Crystal; Symmetry; Case; Theory; V/N [A^3/atom]
tetragonal CTe2; P42/mnm; pressure: 2 GPa; LDA; 26.4